Computed values

Rh$_{5}$Y in P6/mmm by r2SCAN => crystallographic density D$_{x}$ 10.02 g cm⁻³, D(E$_{F}$) 1.22 per eV per atom